Computed values

Task: estimate the PET-OMat-S (machine-learned potential) result for In6N5P (Cm).
Answer: Debye temperature ΘD from the average sound velocity 339.5 K

Task: estimate the SevenNet-l3i5 (machine-learned potential) result for Al6PAs3Sb2 (P3m1) (+1.6% equibiaxial strain in (10-10)).
Answer: cell volume per atom 26 Å³ per atom

Q: What does PBEsol give for WMoO6 (P4cc) (+1% biaxial strain in the (001) plane, other dimensions held) (remark: doubtful: the result may have an error that comes from the set-up or the analysis)?
A: The electron effective mass m* is 0.24 m_0.

Q: What does PBEsol give for Pb2GeS3 (P3m1) (on the lattice of Pb2GeSe3)?
A: The average nearest-neighbor distance is 2.811 angstrom and the average of the 6 shortest interatomic distances from the S site is 2.973 angstrom.

As measured, BN (h-BN, P63/mmc) has a band gap of 6.1 eV.
Q: What does LDA (VWN) give for boron nitride (Fmm2)?
A: The calculated energy gap is 3.2 eV.

Q: What does PET-OMat-S (machine-learned potential) give for Tl5AgSe3 (P-62m)?
A: The elastic modulus C11 is 26.18 GPa, the elastic modulus C12 is 31.78 GPa, the elastic modulus C13 is 5.57 GPa, the elastic modulus C33 is 18.65 GPa and the elastic modulus C44 is 0.57 GPa.

Q: What does PBEsol give for CuSe2 (Pnnm) (+1.6% biaxial strain in the (001) plane)?
A: The longest Se–X distance (X = first-shell neighbor) is 2.566 angstrom and the ε⊥ (normal to the (001) plane) is -1.712 %.

Q: What does LDA give for Cd2BiAsSe6 (P31m)?
A: The electronic density of states near the Fermi level (within about 0.2 eV) is 0.687 states/eV per atom.

Q: What does r2SCAN give for Zr2CSi (R-3m)?
A: The electronic density of states near the Fermi level (within about 0.2 eV) is 0.321 states/eV per atom and the average electron speed at the Fermi level is 6.228 10⁵ m/s.

Q: What does PBEsol give for SrCa3Zn2As4 (Amm2) (remark: doubtful: the gap is so narrow that the bands may be inverted)?
A: The hole eff. mass (directional harmonic avg.) is 0.366 m_0.

Task: estimate the vdW-DF2 result for Sr2ScBiO6 (P4/mmm).
Answer: cell volume per atom 16 Å³ per atom

Q: What does Stillinger-Weber (force field) give for zinc(II) sulfide (P3m1) (-1.2% equibiaxial strain in (0001))?
A: The E_strained − E_unstrained is 2.079 meV per atom and the ⟨σ∥⟩ (tension positive) is -1.527 GPa.

Q: What does PBEsol give for AgCuAl2 (P4mm)?
A: The electronic density of states near the Fermi level (within about 0.2 eV) is 0.370 states/eV per atom.

Task: estimate the PBEsol result for an isolated sheet of ReSSe.
Answer: work function Φ 4.4 eV

Task: estimate the MACE-MPA-0 (machine-learned potential) result for FeNiCdZn (Pmm2) (+2.4% equibiaxial strain in (001)).
Answer: E_strained − E_unstrained 7.295 meV per atom and ⟨σ∥⟩ (tension positive) 3.261 GPa

Task: estimate the HSE06 result for AgCrMn3O8 (C2/m).
Answer: calculated energy gap 2.1 eV

Task: estimate the PET-OMAD-S (machine-learned potential) result for an isolated sheet of BiSbSeTe2 (ε_biax = -1% in plane).
Answer: minimum optical phonon frequency ω_min at the Γ point (imaginary modes negative) 38.05 1/cm

Task: estimate the PBEsol result for ScCu3In2O6 (C2/m) (under biaxial strain of +1.6% in the (001) plane, other dimensions fixed).
Answer: electron effective mass m* 0.63 m_0

Task: estimate the PBE result for CaSc2NbO6 (R32) (at a pressure of 3 GPa).
Answer: cell parameter a 5.616 angstrom, unit cell dimension c 13.61 angstrom, crystal density 4.275 g/cm^3, average nearest-neighbor distance 1.996 angstrom, minimum first-shell distance around O 1.928 angstrom and longest O–X distance (X = first-shell neighbor) 2.211 angstrom

Q: What does PBEsol+U give for PbZnSSe (P3m1)?
A: The calculated energy gap is 0.6 eV.

Task: estimate the r2SCAN result for PtNi3Si4 (R3).
Answer: cell volume per atom 12 Å³ per atom

Q: What does r2SCAN give for NaThCuS3 (Cmcm)?
A: The E_f is -1.6 eV/atom.

Task: estimate the r2SCAN result for Al2AsSb (P4/mmm) (at a pressure of 4 GPa).
Answer: minimum optical phonon frequency ω_min at the Γ point (imaginary modes negative) -56.04 1/cm

Q: What does PBEsol give for CuAu-ordered GaAlN2 (P-4m2) (remark: without LO-TO splitting)?
A: The highest optical phonon frequency at Γ is 687 1/cm.